{"formula": "Ti4NiAl5", "sg": "P4/mmm, No. 123", "xc": "PET-OMat-S (machine-learned potential)", "volume per atom [Å^3/atom]": 15.4}
{"formula": "CaSn2S3", "sg": "P-3m1", "xc": "HISS", "Debye temperature from elastic constants [K]": 331.4}
{"formula": "NbIrSi", "sg": "Pnma, No. 62", "xc": "PBEsol", "bulk elastic modulus [GPa]": 264}
{"formula": "Co2NiSn", "sg": "P4/mmm", "xc": "GAM", "volume per atom [Å^3/atom]": 13.2}